Relaxed structures from a DFT study of Ni at the Σ7 (321)[-111] symmetric tilt grain boundary in bcc Mo

They can include metastable forms and reference structures, such as a clean host or a free molecule. Learned potentials proposed many of the starting structures, and made any amorphous part.

A periodic cell (Mo149Ni), relaxed in r2SCAN with the first 20 atoms held:
150
Lattice="7.2764 6.8065 0 -6.3669 6.8065 0 0 0 25.7458" pbc="T T T"
Mo -0.894 1.156 0.536
Mo -4.533 7.961 0.536
Mo -1.804 7.962 0.536
Mo 0.925 7.962 0.536
Mo 3.654 7.962 0.536
Mo -1.869 3.673 0.943
Mo 0.859 3.672 0.943
Mo 3.588 3.673 0.943
Mo -0.05 10.479 0.943
Mo 2.678 10.479 0.943
Mo 0.036 1.312 23.963
Mo -3.602 8.119 23.963
Mo -0.873 8.119 23.963
Mo 1.855 8.119 23.963
Mo 4.584 8.119 23.963
Mo -2.767 5.698 24.999
Mo -0.039 5.698 24.999
Mo 2.69 5.698 24.999
Mo 5.419 5.698 24.999
Mo 1.78 12.504 24.999
Mo -2.746 5.993 2.048
Mo 2.712 5.994 2.049
Mo -5.475 5.993 2.051
Mo -0.017 5.994 2.05
Mo 5.439 5.993 2.05
Mo -0.021 1.678 2.905
Mo -3.659 8.484 2.905
Mo -0.93 8.484 2.905
Mo 1.799 8.483 2.905
Mo 4.527 8.484 2.906
Mo -3.649 4.063 3.645
Mo -0.92 4.062 3.644
Mo 1.81 4.062 3.646
Mo -1.829 10.868 3.646
Mo 0.898 10.868 3.647
Mo -4.58 6.494 4.548
Mo -1.849 6.494 4.548
Mo 0.879 6.493 4.549
Mo 3.606 6.494 4.552
Mo 6.334 6.493 4.55
Mo -1.851 2.126 5.387
Mo 0.879 2.125 5.383
Mo -2.757 8.931 5.386
Mo -0.027 8.932 5.388
Mo 2.698 8.932 5.388
Mo -2.751 4.542 6.205
Mo -0.016 4.544 6.21
Mo 2.712 4.542 6.206
Mo -0.933 11.348 6.209
Mo 1.793 11.349 6.209
Mo -0.029 0.175 7.066
Mo -3.663 6.98 7.062
Mo -0.929 6.98 7.065
Mo 1.799 6.981 7.074
Mo 4.522 6.98 7.07
Mo -0.937 2.601 7.93
Mo 1.793 2.603 7.927
Mo -1.84 9.407 7.937
Mo 0.884 9.405 7.939
Mo 3.607 9.404 7.939
Mo -4.576 5.013 8.721
Mo -1.833 5.014 8.716
Mo 0.898 5.008 8.721
Mo 3.613 5.012 8.745
Mo -0.037 11.818 8.742
Mo -5.474 7.473 9.572
Mo -2.738 7.478 9.567
Mo 0.001 7.468 9.591
Mo 2.711 7.458 9.598
Mo 5.435 7.471 9.59
Mo -2.744 3.057 10.527
Mo -0.021 3.061 10.529
Mo 2.706 3.056 10.527
Mo -0.921 9.854 10.556
Mo 1.81 9.855 10.558
Mo -3.681 5.461 11.107
Mo -0.953 5.464 11.106
Mo 0.845 12.264 11.131
Mo 1.776 5.442 11.2
Mo 4.44 5.452 11.179
Mo -0.879 1.12 12.116
Mo -4.536 7.907 12.096
Mo -1.797 7.91 12.129
Mo 0.971 7.88 12.152
Mo 3.697 7.903 12.177
Mo -2.765 5.706 13.419
Mo -0.017 5.679 13.42
Mo 5.43 5.721 13.427
Mo 1.818 12.513 13.42
Ni 2.711 5.743 13.458
Mo -2.633 10.038 13.624
Mo 1.011 3.255 13.75
Mo -1.749 3.198 13.791
Mo 0.061 9.981 13.765
Mo 2.787 9.98 13.793
Mo 0.968 7.629 14.886
Mo -4.515 7.692 14.892
Mo -1.791 7.659 14.899
Mo 3.681 7.668 14.878
Mo 6.402 7.684 14.901
Mo 1.838 5.148 15.719
Mo 4.523 5.175 15.711
Mo 0.924 11.965 15.745
Mo -0.888 5.149 15.764
Mo -3.614 5.153 15.763
Mo 0.012 2.773 16.493
Mo 2.74 2.789 16.474
Mo -0.895 9.574 16.457
Mo 1.834 9.573 16.486
Mo 4.555 9.576 16.508
Mo -5.422 7.139 17.393
Mo -2.698 7.144 17.392
Mo 0.037 7.136 17.384
Mo 2.756 7.127 17.39
Mo 5.488 7.136 17.389
Mo -1.792 4.691 18.232
Mo 0.935 4.685 18.244
Mo 3.662 4.691 18.218
Mo 0.013 11.5 18.211
Mo 2.748 11.498 18.231
Mo -1.802 9.076 19.041
Mo 0.921 9.073 19.045
Mo 3.651 9.071 19.047
Mo -0.895 2.266 19.053
Mo 1.836 2.268 19.05
Mo -3.62 6.628 19.909
Mo -0.892 6.627 19.909
Mo 1.839 6.628 19.905
Mo 4.567 6.626 19.908
Mo 0.926 13.433 19.908
Mo -2.712 4.193 20.78
Mo 0.02 4.194 20.777
Mo 2.751 4.192 20.778
Mo -0.892 10.999 20.776
Mo 1.833 11 20.774
Mo 0.918 1.78 21.566
Mo -2.72 8.587 21.563
Mo 0.008 8.586 21.562
Mo 2.736 8.586 21.564
Mo 5.465 8.585 21.564
Mo -4.544 6.113 22.427
Mo -1.816 6.112 22.427
Mo 0.913 6.112 22.427
Mo 3.641 6.112 22.425
Mo 6.37 6.112 22.426
Mo -0.915 3.732 23.398
Mo 1.813 3.733 23.395
Mo -1.826 10.538 23.396
Mo 0.902 10.539 23.396
Mo 3.631 10.538 23.394

A periodic cell (Mo150Ni), relaxed in r2SCAN with the first 20 atoms held:
151
Lattice="7.2764 6.8065 0 -6.3669 6.8065 0 0 0 25.7458" pbc="T T T"
Mo -0.894 1.156 0.536
Mo -4.533 7.961 0.536
Mo -1.804 7.962 0.536
Mo 0.925 7.962 0.536
Mo 3.654 7.962 0.536
Mo -1.869 3.673 0.943
Mo 0.859 3.672 0.943
Mo 3.588 3.673 0.943
Mo -0.05 10.479 0.943
Mo 2.678 10.479 0.943
Mo 0.036 1.312 23.963
Mo -3.602 8.119 23.963
Mo -0.873 8.119 23.963
Mo 1.855 8.119 23.963
Mo 4.584 8.119 23.963
Mo -2.767 5.698 24.999
Mo -0.039 5.698 24.999
Mo 2.69 5.698 24.999
Mo 5.419 5.698 24.999
Mo 1.78 12.504 24.999
Mo -5.461 6.004 2.031
Mo -2.733 6.006 2.031
Mo -0.004 6.008 2.033
Mo 2.726 6.006 2.029
Mo 5.455 6.006 2.03
Mo -0.008 1.698 2.883
Mo -3.644 8.504 2.882
Mo -0.915 8.506 2.881
Mo 1.813 8.507 2.882
Mo 4.539 8.505 2.883
Mo -3.635 4.086 3.621
Mo -0.905 4.087 3.616
Mo 1.825 4.086 3.618
Mo -1.812 10.893 3.618
Mo 0.916 10.894 3.62
Mo -4.557 6.526 4.516
Mo -1.829 6.525 4.518
Mo 0.9 6.527 4.513
Mo 3.63 6.526 4.514
Mo 6.36 6.524 4.516
Mo 0.907 2.163 5.344
Mo -2.726 8.969 5.34
Mo 0 8.972 5.348
Mo -1.825 2.165 5.351
Mo 2.721 8.973 5.352
Mo -2.726 4.589 6.163
Mo 0.008 4.586 6.159
Mo 2.744 4.586 6.157
Mo -0.896 11.392 6.162
Mo 1.828 11.391 6.174
Mo 0.008 0.217 7.02
Mo -3.63 7.029 7.023
Mo -0.903 7.031 7.02
Mo 1.826 7.038 7.018
Mo 4.555 7.029 7.015
Mo -0.914 2.646 7.85
Mo 1.853 2.644 7.852
Mo -1.792 9.458 7.864
Mo 0.912 9.47 7.896
Mo 3.638 9.464 7.892
Mo 0.93 5.077 8.63
Mo 3.673 5.072 8.648
Mo -4.525 5.065 8.685
Mo -1.806 5.076 8.662
Mo 0.025 11.875 8.678
Mo -5.424 7.534 9.536
Mo -2.691 7.523 9.545
Mo 0.012 7.548 9.541
Mo 5.47 7.529 9.528
Mo 2.755 7.574 9.519
Mo -0.007 3.083 10.287
Mo 2.85 3.104 10.391
Mo -2.698 3.105 10.492
Mo -0.86 9.917 10.515
Mo 1.85 9.927 10.525
Mo 1.843 5.638 10.986
Mo -3.635 5.525 11.082
Mo -0.889 5.493 11.078
Mo 4.539 5.561 11.054
Mo 0.895 12.364 11.081
Mo -0.81 1.185 12.13
Mo -1.744 7.924 12.112
Mo 0.99 7.948 12.136
Mo -4.461 7.955 12.11
Mo 3.733 7.956 12.126
Ni 1.215 3.681 12.214
Mo 2.695 5.611 13.395
Mo -2.739 5.665 13.419
Mo -0.032 5.676 13.446
Mo 5.417 5.655 13.394
Mo 1.797 12.464 13.404
Mo -0.017 9.945 13.843
Mo -1.853 3.133 13.902
Mo -2.759 9.937 13.868
Mo 2.735 9.945 13.858
Mo 0.801 3.079 14.331
Mo -1.858 7.614 14.937
Mo 0.875 7.603 14.929
Mo 3.591 7.592 14.92
Mo -4.59 7.571 14.978
Mo 6.302 7.564 14.956
Mo -3.658 5.111 15.787
Mo -0.953 5.129 15.836
Mo 1.801 5.112 15.82
Mo 4.517 5.093 15.776
Mo 0.883 11.905 15.778
Mo -0.945 9.524 16.532
Mo 1.78 9.529 16.526
Mo 4.496 9.52 16.541
Mo -0.064 2.696 16.649
Mo 2.725 2.702 16.609
Mo -2.746 7.089 17.45
Mo -0.016 7.094 17.437
Mo 2.713 7.086 17.43
Mo 5.429 7.069 17.438
Mo -5.476 7.069 17.455
Mo -1.842 4.65 18.291
Mo 3.629 4.644 18.278
Mo 0.897 4.651 18.295
Mo -0.016 11.448 18.266
Mo 2.713 11.446 18.27
Mo -0.94 2.223 19.106
Mo 1.803 2.225 19.112
Mo -1.826 9.033 19.103
Mo 0.89 9.035 19.082
Mo 3.612 9.03 19.086
Mo -0.921 6.594 19.948
Mo 1.808 6.593 19.945
Mo 4.533 6.589 19.946
Mo 0.896 13.392 19.947
Mo -3.651 6.592 19.951
Mo -2.74 4.168 20.818
Mo -0.008 4.168 20.823
Mo 2.724 4.165 20.818
Mo -0.914 10.971 20.813
Mo 1.812 10.971 20.81
Mo 0.9 1.757 21.593
Mo -2.735 8.563 21.591
Mo -0.005 8.563 21.588
Mo 2.718 8.563 21.584
Mo 5.445 8.562 21.587
Mo 6.356 6.094 22.449
Mo -4.561 6.095 22.452
Mo -1.831 6.096 22.452
Mo 0.899 6.096 22.452
Mo 3.627 6.095 22.451
Mo -0.923 3.722 23.423
Mo 1.807 3.722 23.424
Mo -1.831 10.528 23.42
Mo 0.896 10.528 23.42
Mo 3.624 10.528 23.42

A periodic cell (Mo149Ni), relaxed in r2SCAN with the first 20 atoms held:
150
Lattice="7.2764 6.8065 0 -6.3669 6.8065 0 0 0 25.7458" pbc="T T T"
Mo -0.894 1.156 0.536
Mo -4.533 7.961 0.536
Mo -1.804 7.962 0.536
Mo 0.925 7.962 0.536
Mo 3.654 7.962 0.536
Mo -1.869 3.673 0.943
Mo 0.859 3.672 0.943
Mo 3.588 3.673 0.943
Mo -0.05 10.479 0.943
Mo 2.678 10.479 0.943
Mo 0.036 1.312 23.963
Mo -3.602 8.119 23.963
Mo -0.873 8.119 23.963
Mo 1.855 8.119 23.963
Mo 4.584 8.119 23.963
Mo -2.767 5.698 24.999
Mo -0.039 5.698 24.999
Mo 2.69 5.698 24.999
Mo 5.419 5.698 24.999
Mo 1.78 12.504 24.999
Mo -0.025 6.014 2.05
Mo 2.706 6.015 2.05
Mo -5.483 6.013 2.052
Mo -2.754 6.014 2.051
Mo 5.432 6.014 2.051
Mo -0.03 1.711 2.902
Mo -3.668 8.517 2.901
Mo -0.939 8.52 2.902
Mo 1.79 8.52 2.904
Mo 4.52 8.52 2.902
Mo -3.66 4.102 3.649
Mo -0.93 4.102 3.643
Mo 1.801 4.099 3.642
Mo -1.835 10.907 3.644
Mo 0.891 10.907 3.647
Mo -4.589 6.542 4.548
Mo -1.861 6.543 4.547
Mo 0.869 6.545 4.546
Mo 3.597 6.545 4.548
Mo 6.325 6.543 4.549
Mo -1.861 2.182 5.388
Mo 0.869 2.184 5.385
Mo -2.769 8.991 5.386
Mo -0.042 8.994 5.389
Mo 2.686 8.992 5.388
Mo -2.767 4.61 6.205
Mo -0.03 4.608 6.196
Mo 2.701 4.607 6.188
Mo -0.941 11.412 6.204
Mo 1.773 11.418 6.221
Mo -0.034 0.245 7.062
Mo -3.674 7.057 7.064
Mo -0.947 7.066 7.063
Mo 1.783 7.065 7.061
Mo 4.512 7.054 7.065
Mo -0.95 2.682 7.926
Mo 1.778 2.68 7.936
Mo -1.861 9.501 7.949
Mo 3.599 9.49 7.94
Mo 0.87 9.492 7.961
Mo -4.595 5.1 8.727
Mo -1.847 5.091 8.698
Mo 0.878 5.087 8.685
Mo 3.586 5.07 8.69
Mo -0.086 11.912 8.754
Mo 2.737 7.549 9.575
Mo -5.468 7.594 9.579
Mo -2.748 7.602 9.58
Mo -0.033 7.583 9.575
Mo 5.455 7.581 9.575
Mo -2.751 3.131 10.555
Mo -0.003 3.144 10.566
Mo 2.755 3.198 10.613
Mo 1.797 9.948 10.573
Mo -0.921 9.985 10.679
Mo 1.737 5.578 11.033
Ni 4.417 5.674 10.964
Mo -3.68 5.559 11.078
Mo -0.982 5.556 11.062
Mo 0.803 12.361 11.101
Mo -0.92 1.108 12.122
Mo -4.535 7.927 12.136
Mo -1.793 7.933 12.149
Mo 0.953 7.918 12.122
Mo 3.658 7.924 12.118
Mo 5.476 5.493 13.264
Mo 2.808 5.563 13.27
Mo -2.73 5.614 13.387
Mo 0.032 5.597 13.359
Mo 1.834 12.411 13.384
Mo -1.756 3.108 13.83
Mo 0.966 3.095 13.829
Mo -2.68 9.884 13.846
Mo 0.058 9.91 13.818
Mo 2.804 9.912 13.84
Mo 0.97 7.545 14.886
Mo 3.689 7.544 14.869
Mo 6.393 7.538 14.874
Mo -4.514 7.558 14.912
Mo -1.768 7.556 14.915
Mo -0.869 5.075 15.745
Mo 1.865 5.077 15.72
Mo 4.597 5.074 15.688
Mo 0.94 11.884 15.741
Mo -3.6 5.079 15.758
Mo 0.027 2.688 16.495
Mo 2.758 2.691 16.505
Mo -0.876 9.492 16.496
Mo 1.851 9.487 16.491
Mo 4.58 9.488 16.492
Mo -5.417 7.063 17.394
Mo -2.683 7.063 17.401
Mo 0.053 7.058 17.393
Mo 2.783 7.053 17.377
Mo 5.501 7.058 17.38
Mo -1.776 4.623 18.231
Mo 0.952 4.625 18.225
Mo 3.678 4.625 18.224
Mo 0.034 11.43 18.222
Mo 2.768 11.428 18.228
Mo -0.883 2.208 19.049
Mo 0.941 9.012 19.048
Mo 3.666 9.012 19.047
Mo 1.845 2.209 19.052
Mo -1.79 9.016 19.053
Mo -3.61 6.577 19.912
Mo -0.879 6.576 19.911
Mo 1.849 6.576 19.908
Mo 4.577 6.577 19.906
Mo 0.936 13.382 19.909
Mo -2.702 4.153 20.781
Mo 0.028 4.153 20.783
Mo 2.757 4.154 20.777
Mo -0.882 10.96 20.779
Mo 1.846 10.959 20.781
Mo 0.925 1.746 21.564
Mo -2.712 8.553 21.564
Mo 0.017 8.551 21.564
Mo 2.745 8.551 21.563
Mo 5.473 8.55 21.563
Mo -4.539 6.09 22.43
Mo -1.81 6.091 22.432
Mo 0.919 6.091 22.43
Mo 3.646 6.089 22.43
Mo 6.374 6.09 22.429
Mo -0.91 3.72 23.401
Mo 1.817 3.72 23.404
Mo -1.821 10.527 23.398
Mo 0.908 10.527 23.401
Mo 3.637 10.526 23.402

A periodic cell (Mo150Ni), relaxed in r2SCAN with the first 20 atoms held:
151
Lattice="7.2764 6.8065 0 -6.3669 6.8065 0 0 0 25.7458" pbc="T T T"
Mo -0.894 1.156 0.536
Mo -4.533 7.961 0.536
Mo -1.804 7.962 0.536
Mo 0.925 7.962 0.536
Mo 3.654 7.962 0.536
Mo -1.869 3.673 0.943
Mo 0.859 3.672 0.943
Mo 3.588 3.673 0.943
Mo -0.05 10.479 0.943
Mo 2.678 10.479 0.943
Mo 0.036 1.312 23.963
Mo -3.602 8.119 23.963
Mo -0.873 8.119 23.963
Mo 1.855 8.119 23.963
Mo 4.584 8.119 23.963
Mo -2.767 5.698 24.999
Mo -0.039 5.698 24.999
Mo 2.69 5.698 24.999
Mo 5.419 5.698 24.999
Mo 1.78 12.504 24.999
Mo -5.462 6.006 2.031
Mo -2.732 6.008 2.033
Mo -0.003 6.006 2.029
Mo 2.727 6.006 2.03
Mo 5.454 6.005 2.031
Mo -0.006 1.698 2.882
Mo -3.643 8.506 2.881
Mo -0.915 8.507 2.882
Mo 1.811 8.505 2.883
Mo 4.54 8.505 2.883
Mo -3.633 4.087 3.616
Mo -0.903 4.086 3.618
Mo 1.827 4.087 3.618
Mo -1.812 10.894 3.62
Mo 0.914 10.893 3.621
Mo -4.557 6.526 4.518
Mo -1.828 6.527 4.513
Mo 0.901 6.527 4.514
Mo 3.632 6.525 4.516
Mo 6.358 6.526 4.516
Mo -1.821 2.163 5.344
Mo 0.913 2.163 5.34
Mo -2.729 8.973 5.348
Mo -0.007 8.974 5.352
Mo 2.723 8.972 5.351
Mo -2.72 4.587 6.159
Mo 0.016 4.586 6.157
Mo 2.743 4.586 6.162
Mo -0.9 11.392 6.174
Mo 1.822 11.396 6.163
Mo 0.009 0.224 7.023
Mo -3.631 7.031 7.02
Mo -0.902 7.039 7.018
Mo 1.827 7.03 7.015
Mo 4.557 7.024 7.02
Mo -0.876 2.644 7.853
Mo 1.847 2.652 7.864
Mo -1.816 9.471 7.896
Mo 0.91 9.464 7.892
Mo 3.635 9.453 7.85
Mo -1.798 5.077 8.631
Mo 0.945 5.072 8.648
Mo -4.534 5.076 8.662
Mo 3.664 5.069 8.678
Mo 0.023 11.872 8.685
Mo -5.419 7.524 9.544
Mo -2.716 7.548 9.541
Mo 2.742 7.53 9.529
Mo 5.491 7.535 9.536
Mo 0.027 7.575 9.519
Mo -2.735 3.084 10.289
Mo 0.122 3.104 10.391
Mo 2.779 3.111 10.515
Mo -0.878 9.927 10.526
Mo 1.85 9.912 10.493
Mo -0.885 5.639 10.985
Mo -3.618 5.494 11.078
Mo 1.81 5.562 11.053
Mo 4.534 5.559 11.08
Mo 0.913 12.332 11.082
Mo -0.821 1.148 12.111
Mo -4.472 7.924 12.112
Mo -1.738 7.948 12.137
Mo 1.005 7.956 12.127
Mo 3.738 7.99 12.131
Ni -1.511 3.681 12.214
Mo -0.033 5.61 13.395
Mo -2.76 5.675 13.445
Mo 2.689 5.652 13.393
Mo 5.435 5.655 13.404
Mo 1.808 12.47 13.419
Mo -2.746 9.943 13.845
Mo 0.879 3.129 13.868
Mo 0.005 9.944 13.859
Mo 2.694 9.938 13.903
Mo -1.929 3.077 14.33
Mo -4.588 7.613 14.937
Mo -1.854 7.601 14.929
Mo 0.862 7.59 14.92
Mo 3.572 7.562 14.955
Mo 6.324 7.569 14.977
Mo -3.683 5.128 15.835
Mo -0.929 5.11 15.819
Mo 1.788 5.091 15.776
Mo 4.521 5.097 15.778
Mo 0.889 11.916 15.787
Mo 2.692 2.716 16.532
Mo -0.95 9.527 16.527
Mo 1.767 9.518 16.541
Mo -0.005 2.7 16.608
Mo 4.483 9.501 16.648
Mo -5.475 7.088 17.45
Mo -2.745 7.093 17.437
Mo -0.016 7.085 17.43
Mo 2.699 7.068 17.438
Mo 5.438 7.068 17.455
Mo -1.833 4.65 18.295
Mo 0.9 4.643 18.278
Mo 3.622 4.64 18.267
Mo -0.016 11.444 18.27
Mo 2.705 11.455 18.291
Mo -0.927 2.223 19.112
Mo 1.812 2.225 19.103
Mo -1.84 9.034 19.082
Mo 0.882 9.029 19.086
Mo 3.607 9.028 19.106
Mo -3.651 6.593 19.948
Mo -0.921 6.592 19.945
Mo 1.804 6.588 19.946
Mo 4.534 6.584 19.947
Mo 0.896 13.397 19.951
Mo -2.737 4.167 20.823
Mo -0.005 4.164 20.818
Mo 2.723 4.164 20.813
Mo -0.917 10.97 20.81
Mo 1.807 10.973 20.818
Mo 0.903 1.755 21.591
Mo -2.734 8.562 21.589
Mo -0.011 8.562 21.584
Mo 2.716 8.561 21.587
Mo 5.447 8.563 21.593
Mo 3.627 6.094 22.45
Mo -4.56 6.096 22.452
Mo -1.83 6.095 22.452
Mo 0.898 6.095 22.451
Mo 6.354 6.094 22.452
Mo -0.921 3.722 23.424
Mo 1.807 3.722 23.421
Mo -1.833 10.528 23.42
Mo 0.895 10.528 23.42
Mo 3.625 10.528 23.423

A periodic cell (Mo149Ni), relaxed in r2SCAN with the first 20 atoms held:
150
Lattice="7.2764 6.8065 0 -6.3669 6.8065 0 0 0 25.7458" pbc="T T T"
Mo -0.894 1.156 0.536
Mo -4.533 7.961 0.536
Mo -1.804 7.962 0.536
Mo 0.925 7.962 0.536
Mo 3.654 7.962 0.536
Mo -1.869 3.673 0.943
Mo 0.859 3.672 0.943
Mo 3.588 3.673 0.943
Mo -0.05 10.479 0.943
Mo 2.678 10.479 0.943
Mo 0.036 1.312 23.963
Mo -3.602 8.119 23.963
Mo -0.873 8.119 23.963
Mo 1.855 8.119 23.963
Mo 4.584 8.119 23.963
Mo -2.767 5.698 24.999
Mo -0.039 5.698 24.999
Mo 2.69 5.698 24.999
Mo 5.419 5.698 24.999
Mo 1.78 12.504 24.999
Mo -5.475 5.992 2.048
Mo -2.746 5.993 2.047
Mo -0.019 5.993 2.049
Mo 2.71 5.993 2.048
Mo 5.438 5.992 2.047
Mo -0.022 1.675 2.902
Mo -3.659 8.482 2.903
Mo -0.931 8.482 2.904
Mo 1.797 8.482 2.904
Mo 4.525 8.482 2.903
Mo -3.651 4.062 3.643
Mo -0.922 4.061 3.642
Mo 1.806 4.061 3.643
Mo -1.832 10.867 3.644
Mo 0.896 10.867 3.641
Mo -4.58 6.492 4.545
Mo -1.852 6.493 4.548
Mo 0.875 6.492 4.549
Mo 3.603 6.492 4.547
Mo 6.333 6.492 4.545
Mo -1.852 2.124 5.381
Mo 0.879 2.123 5.383
Mo -2.76 8.931 5.383
Mo -0.033 8.931 5.383
Mo 2.694 8.931 5.383
Mo -2.751 4.542 6.204
Mo -0.025 4.541 6.205
Mo 2.704 4.541 6.204
Mo -0.934 11.346 6.203
Mo 1.796 11.348 6.205
Mo -0.027 0.172 7.056
Mo -3.661 6.978 7.063
Mo -0.937 6.981 7.068
Mo 1.787 6.981 7.068
Mo 4.517 6.98 7.059
Mo -0.938 2.599 7.923
Mo 1.791 2.597 7.925
Mo -1.849 9.402 7.933
Mo 0.876 9.405 7.934
Mo 3.607 9.408 7.925
Mo -4.567 5.012 8.716
Mo -1.839 5.012 8.73
Mo 0.884 5.012 8.725
Mo 3.607 5.008 8.722
Mo -0.032 11.816 8.713
Mo -5.475 7.46 9.567
Mo -2.747 7.468 9.589
Mo -0.03 7.47 9.604
Mo 2.705 7.469 9.578
Mo 5.435 7.472 9.566
Mo 2.707 3.039 10.529
Mo -2.746 3.05 10.519
Mo -0.025 3.05 10.513
Mo 1.801 9.868 10.526
Mo -0.935 9.85 10.56
Mo 1.751 5.441 11.146
Mo 4.481 5.45 11.116
Mo -3.667 5.456 11.146
Mo 0.859 12.267 11.1
Mo -0.957 5.442 11.154
Mo -0.907 1.093 12.113
Mo -4.556 7.904 12.105
Mo 0.943 7.925 12.126
Mo 3.658 7.912 12.113
Mo -1.821 7.927 12.223
Mo 5.437 5.677 13.422
Mo 1.778 12.475 13.423
Mo -2.783 5.744 13.474
Mo 2.686 5.737 13.451
Mo -0.074 5.814 13.487
Mo -2.716 10.003 13.648
Mo -1.774 3.22 13.744
Mo 0.952 3.213 13.728
Mo -0.013 9.934 13.85
Mo 2.774 9.986 13.79
Mo -4.515 7.65 14.875
Ni -1.715 7.693 14.943
Mo 0.963 7.688 14.945
Mo 3.683 7.675 14.915
Mo 6.394 7.671 14.895
Mo -3.616 5.161 15.78
Mo -0.908 5.156 15.773
Mo 1.835 5.158 15.771
Mo 4.569 5.152 15.769
Mo 0.931 11.963 15.774
Mo 2.787 2.726 16.428
Mo 0.03 2.761 16.48
Mo -0.892 9.585 16.489
Mo 1.842 9.578 16.515
Mo 4.566 9.574 16.502
Mo -5.418 7.143 17.387
Mo -2.703 7.137 17.401
Mo -0.002 7.146 17.372
Mo 2.765 7.133 17.409
Mo 5.499 7.139 17.403
Mo -1.788 4.685 18.24
Mo 0.949 4.675 18.219
Mo 3.669 4.685 18.235
Mo 0.03 11.504 18.246
Mo 2.755 11.492 18.241
Mo 1.841 2.267 19.047
Mo -1.803 9.072 19.043
Mo -0.887 2.268 19.052
Mo 0.926 9.07 19.056
Mo 3.66 9.069 19.063
Mo -3.616 6.627 19.913
Mo -0.887 6.623 19.911
Mo 1.83 6.627 19.902
Mo 4.569 6.625 19.916
Mo 0.935 13.434 19.913
Mo -2.707 4.193 20.781
Mo 0.024 4.191 20.78
Mo 2.748 4.19 20.78
Mo -0.889 10.998 20.781
Mo 1.841 10.999 20.786
Mo 0.922 1.777 21.564
Mo -2.718 8.586 21.562
Mo 0.009 8.585 21.566
Mo 2.739 8.584 21.568
Mo 5.47 8.586 21.568
Mo -4.542 6.112 22.431
Mo -1.813 6.113 22.427
Mo 0.916 6.111 22.428
Mo 3.641 6.113 22.427
Mo 6.371 6.112 22.431
Mo -0.915 3.732 23.395
Mo 1.814 3.731 23.398
Mo -1.825 10.538 23.398
Mo 0.903 10.538 23.398
Mo 3.633 10.538 23.401
